{"compound": "FeCo3", "space_group": "Pm-3m", "method": "r2SCAN meta-GGA", "reflectivity for light of wavelength 450 nm [%]": 54, "reflectivity for light of wavelength 550 nm [%]": 63, "reflectivity for light of wavelength 633 nm [%]": 66, "reflectivity for light of wavelength 650 nm [%]": 66}
{"compound": "Sc2RhPtGa4", "space_group": "Amm2", "method": "r2SCAN meta-GGA", "reflectivity for light of wavelength 450 nm [%]": 49, "reflectivity for light of wavelength 550 nm [%]": 49, "reflectivity for light of wavelength 633 nm [%]": 55, "reflectivity for light of wavelength 650 nm [%]": 56}
{"compound": "Ti2S", "space_group": "Pnma", "method": "r2SCAN meta-GGA", "reflectivity for light of wavelength 450 nm [%]": 54, "reflectivity for light of wavelength 550 nm [%]": 56, "reflectivity for light of wavelength 633 nm [%]": 58, "reflectivity for light of wavelength 650 nm [%]": 59}
{"compound": "YMgGe", "space_group": "I4/mmm", "method": "r2SCAN meta-GGA", "reflectivity for light of wavelength 450 nm [%]": 44, "reflectivity for light of wavelength 550 nm [%]": 43, "reflectivity for light of wavelength 633 nm [%]": 41, "reflectivity for light of wavelength 650 nm [%]": 41}
{"compound": "Zr8Al", "space_group": "I4/mmm", "method": "r2SCAN meta-GGA", "reflectivity for light of wavelength 450 nm [%]": 53, "reflectivity for light of wavelength 550 nm [%]": 57, "reflectivity for light of wavelength 633 nm [%]": 59, "reflectivity for light of wavelength 650 nm [%]": 61}
{"compound": "Y6ZnTe3S2", "space_group": "C2/m", "method": "r²SCAN+rVV10", "reflectivity for light of wavelength 450 nm [%]": 26, "reflectivity for light of wavelength 550 nm [%]": 30, "reflectivity for light of wavelength 633 nm [%]": 35, "reflectivity for light of wavelength 650 nm [%]": 35}
{"compound": "TmRhIn", "space_group": "P-62m", "method": "r2SCAN meta-GGA", "reflectivity for light of wavelength 450 nm [%]": 54, "reflectivity for light of wavelength 550 nm [%]": 44, "reflectivity for light of wavelength 633 nm [%]": 48, "reflectivity for light of wavelength 650 nm [%]": 50}
{"compound": "Ba5Pt2Ag", "space_group": "I4/mcm", "method": "r2SCAN meta-GGA", "reflectivity for light of wavelength 450 nm [%]": 34, "reflectivity for light of wavelength 550 nm [%]": 47, "reflectivity for light of wavelength 633 nm [%]": 47, "reflectivity for light of wavelength 650 nm [%]": 49}
{"compound": "Y2Co3Al9", "space_group": "Cmcm", "method": "r2SCAN meta-GGA", "reflectivity for light of wavelength 450 nm [%]": 53, "reflectivity for light of wavelength 550 nm [%]": 52, "reflectivity for light of wavelength 633 nm [%]": 52, "reflectivity for light of wavelength 650 nm [%]": 52}
{"compound": "La5YCu6", "space_group": "Immm", "method": "r2SCAN meta-GGA", "reflectivity for light of wavelength 450 nm [%]": 52, "reflectivity for light of wavelength 550 nm [%]": 46, "reflectivity for light of wavelength 633 nm [%]": 50, "reflectivity for light of wavelength 650 nm [%]": 51}
{"compound": "SbAs3", "space_group": "R3m", "method": "r²SCAN+rVV10", "reflectivity for light of wavelength 450 nm [%]": 61, "reflectivity for light of wavelength 550 nm [%]": 58, "reflectivity for light of wavelength 633 nm [%]": 58, "reflectivity for light of wavelength 650 nm [%]": 58}
{"compound": "Y3BC3", "space_group": "Cmcm", "method": "r2SCAN meta-GGA", "reflectivity for light of wavelength 450 nm [%]": 29, "reflectivity for light of wavelength 550 nm [%]": 30, "reflectivity for light of wavelength 633 nm [%]": 32, "reflectivity for light of wavelength 650 nm [%]": 33}
{"compound": "Ca2MgScS4", "space_group": "P2/m", "method": "r2SCAN meta-GGA", "reflectivity for light of wavelength 450 nm [%]": 13, "reflectivity for light of wavelength 550 nm [%]": 9, "reflectivity for light of wavelength 633 nm [%]": 8, "reflectivity for light of wavelength 650 nm [%]": 8}
{"compound": "Y5Se2S5", "space_group": "C2/m", "method": "r2SCAN meta-GGA", "reflectivity for light of wavelength 450 nm [%]": 22, "reflectivity for light of wavelength 550 nm [%]": 17, "reflectivity for light of wavelength 633 nm [%]": 14, "reflectivity for light of wavelength 650 nm [%]": 14}
{"compound": "Sc4Bi3Se", "space_group": "Cmmm", "method": "r²SCAN+rVV10", "reflectivity for light of wavelength 450 nm [%]": 43, "reflectivity for light of wavelength 550 nm [%]": 41, "reflectivity for light of wavelength 633 nm [%]": 41, "reflectivity for light of wavelength 650 nm [%]": 41}
{"compound": "BaAu2Sn2", "space_group": "I4/mmm", "method": "r2SCAN meta-GGA", "reflectivity for light of wavelength 450 nm [%]": 57, "reflectivity for light of wavelength 550 nm [%]": 54, "reflectivity for light of wavelength 633 nm [%]": 51, "reflectivity for light of wavelength 650 nm [%]": 50}
{"compound": "La3Ga2", "space_group": "P4/mbm", "method": "r2SCAN meta-GGA", "reflectivity for light of wavelength 450 nm [%]": 55, "reflectivity for light of wavelength 550 nm [%]": 56, "reflectivity for light of wavelength 633 nm [%]": 56, "reflectivity for light of wavelength 650 nm [%]": 57}
{"compound": "MoSi2-type HfPd2", "method": "r2SCAN meta-GGA", "reflectivity for light of wavelength 450 nm [%]": 37, "reflectivity for light of wavelength 550 nm [%]": 37, "reflectivity for light of wavelength 633 nm [%]": 37, "reflectivity for light of wavelength 650 nm [%]": 38}
{"compound": "ScAuZnIn", "space_group": "F-43m", "method": "r2SCAN meta-GGA", "reflectivity for light of wavelength 450 nm [%]": 55, "reflectivity for light of wavelength 550 nm [%]": 59, "reflectivity for light of wavelength 633 nm [%]": 62, "reflectivity for light of wavelength 650 nm [%]": 63}
{"compound": "ScZr2Ru5B2", "space_group": "P4/mbm", "method": "r2SCAN meta-GGA", "reflectivity for light of wavelength 450 nm [%]": 53, "reflectivity for light of wavelength 550 nm [%]": 47, "reflectivity for light of wavelength 633 nm [%]": 44, "reflectivity for light of wavelength 650 nm [%]": 44}
{"compound": "Ca2TiIr3Ge4", "space_group": "P-4m2", "method": "r2SCAN meta-GGA", "reflectivity for light of wavelength 450 nm [%]": 51, "reflectivity for light of wavelength 550 nm [%]": 52, "reflectivity for light of wavelength 633 nm [%]": 61, "reflectivity for light of wavelength 650 nm [%]": 61}
{"compound": "Dy2Al3Si2", "space_group": "C2/m", "method": "r2SCAN meta-GGA", "reflectivity for light of wavelength 450 nm [%]": 58, "reflectivity for light of wavelength 550 nm [%]": 57, "reflectivity for light of wavelength 633 nm [%]": 56, "reflectivity for light of wavelength 650 nm [%]": 56}
{"compound": "MgHfIrZn", "space_group": "F-43m", "method": "r2SCAN meta-GGA", "reflectivity for light of wavelength 450 nm [%]": 48, "reflectivity for light of wavelength 550 nm [%]": 35, "reflectivity for light of wavelength 633 nm [%]": 41, "reflectivity for light of wavelength 650 nm [%]": 45}
{"compound": "Mo3RuBe8", "space_group": "P3m1", "method": "r2SCAN meta-GGA", "reflectivity for light of wavelength 450 nm [%]": 61, "reflectivity for light of wavelength 550 nm [%]": 56, "reflectivity for light of wavelength 633 nm [%]": 58, "reflectivity for light of wavelength 650 nm [%]": 59}